According to r2SCAN, without spin-orbit coupling, over all directions, Zn3Be10S13 (P63) has a conduction-band effective mass of 0.76 m0.

At the a learned potential, on a structure that the potential relaxed and DFT didn't level, Y3AgZnAs4 (R3m) shows a V_MLIP (MLIP-relaxed geometry, not DFT-relaxed) of 22.25 A^3/atom, a formation energy from a machine-learning potential on its own relaxed structure without DFT relaxation of -1.192 eV per atom and an energy relative to competing phases from a machine-learning potential, on a geometry optimized with the potential but not with DFT of 40 meV/atom.